Task: estimate the DFT (PBEsol) result for CsMgIrCl₆ (P312, no. 149) (remark: doubtful).
Answer: conduction-band effective mass 4.08 mₑ